DFT results

HSE06 on r2SCAN geometries predicts that Se on N's site at the threading screw (c-type) dislocation in aluminum nitride (AlN) (P63mc) (pure screw, b = [0001] along its own line, minimum-energy core found, single defect in a cell 10.0 Å long along the line) (remark: not checked against measurements) has a lowest-formation-energy charge state in the dislocation core, EF at midgap of 1 e, an equilibrium charge state q in the bulk for EF = E_VBM + Eg/2 of 1 e, a charge transition level ε(+1/0) at the dislocation core, relative to the bulk VBM of 3.91 eV and a bulk defect level (+1/0) above Ev of 5.23 eV.
HSE06 on r2SCAN geometries gives interstitial Pd at the Frank partial of interstitial type in silicon (Si) (Fd-3m) (Burgers vector 1/3⟨111⟩, line along ⟨110⟩, fault plane (111), core structure: 5/7 ring, with every atom fourfold, one defect per 15.4 Å of line) (remark: not checked against measurements) a lowest-formation-energy charge state in the dislocation core, EF at midgap of 0.00 e and an equilibrium charge state q in the bulk for EF = E_VBM + Eg/2 of 0.00 e.
HSE06 on r2SCAN geometries predicts that Cd on In's site at the P core of the 30° Shockley partial in InP (F-43m) (Burgers vector 1/6⟨112⟩, line along ⟨110⟩, glide plane (111), core structure: glide set, with its core atoms paired along the line, one defect per 16.7 Å of line) (remark: not checked against measurements) has a lowest-formation-energy charge state in the dislocation core, EF at midgap of -1 e and an equilibrium charge state q in the bulk for EF = E_VBM + Eg/2 of -1 e.
HSE06 on r2SCAN geometries predicts that interstitial Li at the As core of the 30° Shockley partial in gallium arsenide (GaAs) (F-43m) (Burgers vector 1/6⟨112⟩, line along ⟨110⟩, glide plane (111), core structure: glide set, with its core atoms paired along the line, one defect per 16.0 Å of line) (remark: not checked against measurements) has a lowest-formation-energy charge state in the dislocation core, EF at midgap of -1 e and an equilibrium charge state q in the bulk for EF = E_VBM + Eg/2 of 1 e.
HSE06 on r2SCAN geometries gives Ni on Si's site at the Si core of the Frank partial of vacancy type in silicon carbide (SiC) (P63mc) (4H polytype, b = 1/4[0001], line direction ⟨11-20⟩, fault plane (0001), lowest-energy core found, one defect every 12.3 Å along the line) (remark: not checked against measurements) a lowest-formation-energy charge state in the dislocation core, EF at midgap of -1 e, an equilibrium charge state q in the bulk for EF = E_VBM + Eg/2 of -1 e, a charge transition level ε(+2/+1) at the dislocation core, relative to the bulk VBM of 0.75 eV, a charge transition level ε(+1/0) at the dislocation core, relative to the bulk VBM of 0.78 eV, a charge transition level ε(0/-1) at the dislocation core, relative to the bulk VBM of 1.11 eV and a bulk defect level (+1/0) above Ev of 0.41 eV.